Calculations on gaseous La(OEt)3 (name: triethoxolanthanum) with ωB97X-D3(BJ) yield a La-O distance (center to ligand) of 2.188 Å, a smallest O-La-O angle of 113 degrees and a largest O-La-O angle of 115 degrees.